Calculated properties

formula; space group; case; experiment; method; remark; surface energy per unit area [J m⁻²]
SrCaLaTaO6; P21; (010) surface; -; r²SCAN; -; 1.22
YSb3Se6; P21/m; (001) surface plane; -; r²SCAN+rVV10; -; 0.25
GdCuHg7Zn7Se8S8; Cm; (010) surface plane; -; r²SCAN; -; 0.34
MgSO4; I41/a; (114) surface plane; -; r²SCAN; -; 0.15
Rh5Ge3; P-3m1; (11-20) surface plane; -; r²SCAN; -; 1.57
MgAl2O4; I41/amd; (112) surface; MgAl2O4 (spinel, Fd-3m): mean surface energy = 1.8 J/m² (surface enthalpy, derived indirectly, oxide melt solution calorimetry); r²SCAN; may be polar; 1.73
Mg2IrO4; Imma; (001) surface plane; -; r²SCAN; -; 1.39
Zr5N6; P63/mmc; (10-17) surface plane; -; r²SCAN; -; 1.85